TiCuAl₅ (space group P4/mmm); PET-OMat-S (machine-learned potential); bulk modulus K: 94 GPa
LuScSe₂BrCl (space group Pmm2); rVV10; bulk modulus K: 30 GPa
ordered W₀.₄Mo₀.₆C (space group P-6m2); PBEsol; bulk modulus K: 387 GPa
IrPdCuGa (space group F-43m); HSE06; bulk modulus K: 207 GPa
Cd3HgZn2Te3Se3 (space group Cm); PET-OMat-S (machine-learned potential); bulk modulus K: 41 GPa
InMg₅ (space group P4/mmm); PBEsol; bulk modulus K: 39 GPa
TaPt₂S₃Se₃ (space group P3m1); HSE06+D3(BJ); bulk modulus K: 59 GPa
Al₂CO (aluminium monoxycarbide) (space group P-4m2); PET-OMAD-S (machine-learned potential); bulk modulus K: 139 GPa
Hf₃Rh (space group Fm-3m); PBEsol; bulk modulus K: 143 GPa
Y₂CuGa (space group Fm-3m); HSE06; bulk modulus K: 70 GPa
NbCu₃ (space group I4/mmm); PBEsol; bulk modulus K: 188 GPa
Mg₂Sc₃AlO₈ (space group R-3m); PBEsol; bulk modulus K: 160 GPa
MgBeZn4Te6 (space group P3m1); PBEsol; bulk modulus K: 49 GPa
CsLiZnSe₂ (space group I-4m2); PET-OMAD-S (machine-learned potential); bulk modulus K: 29 GPa
AgAlSe₂O₈ (space group C2/m); PET-MAD-S 1.6 (machine-learned potential); bulk modulus K: 56 GPa
Ta2NbV3Mn6 (space group Cmmm); PBEsol (remark: doubtful: it relaxed to a cell whose proportions differ from the given one's by over 8%); bulk modulus K: 254 GPa